B3LYP run on orthorhombic LiMnO2 (space group Fddd, orthorhombic), Ag on the Li site (Ag_Li), 1 in 8 finished: computed width of the largest electronic gap close to EF = 2.667 eV, computed energy gap between occupied and unoccupied states = 2.667 eV, net μ_spin per cell = 0.000 μB, maximum site-projected spin moment = 3.431 μB
r²SCAN run on BeHg3Te4 (space group I-42m), (100) surface, 15.7 Å film (remark: doubtful: the cells may differ in a second way, such as a distortion that only some of them made, so their differences needn't come from the stated change) finished: γ_surf = 0.44 J m-2
r2SCAN+rVV10 run on orthorhombic Hf2ZrNi4Ge2Si2 (space group Imm2, orthorhombic) finished: DOS within ~0.4 eV of EF = 0.355 states/eV per atom, alloy formation enthalpy from the Immm parent compounds Zr3Ni4Ge2Si2 and Hf3Ni4Ge2Si2 = 7.051 meV per atom
GGA-PBEsol run on delafossite PtCoO2, Te on the Co site (Te_Co), 1 in 7 finished: DOS within ~0.4 eV of EF = 0.490 states/eV per atom